DFT-LDA run on Fe6Ga2C (space group P4/mmm, No. 123) finished: calculated band-gap energy = 0.0 eV
HSE06 hybrid DFT run on Sn4Te5 (space group I4/m, No. 87) finished: c33 = 71.75 GPa, c44 = 7.67 GPa, Poisson's ratio (Hill) = 0.348, longitudinal wave speed c_L in a polycrystal = 2.814 km s⁻¹, shear sound speed (polycrystalline) = 1.358 km s⁻¹, Debye temperature from elastic constants = 142.2 K